Calculated properties

r2SCAN-D4/SMD//B3LYP-D4 with no outer waters and a literature proton hydration energy run on aqueous equilibrium [Ce(NH3)(H2O)8]³⁺ ⇌ [Ce(NH3)(OH)(H2O)6]²⁺ + H2O + H⁺ (remark: the same calculation in ωB97M-V/SMD missed its lab check; the method's mean absolute error on like measurements is 4.0 log units; Ce's f orbital was held fixed, which can move it by several kJ/mol) finished: pKa at 25 °C = 7.6
ωB97M-V/SMD//B3LYP-D4 with 12 explicit outer waters run on ionization of [WO2(C3H3O4)(OH)(H2O)] in water to its conjugate base [WO2(C3H2O4)(OH)(H2O)]⁻ and H⁺, ligand, in any protonation state: malonate (remark: this method missed its lab check; the method's mean absolute error on like measurements is 1.6 log units) finished: pKa at 25 °C = -1.3, standard Gibbs energy of reaction at 25 °C = -7.2 kJ/mol